Computed values

Compound, Method, "Shortest interfacial C–Cu bond, adsorbate C to surface Cu [Å]", "Shortest interfacial C–Al bond, adsorbate C to surface Al [Å]", Largest C-C bond length inside the adsorbate [Å], C–H bond length in the adsorbate [Å]
"CCCHCC on θ-CuAl2(101), Al/Cu termination", rev-vdW-DF2, 1.95, 1.98, 1.44, 1.09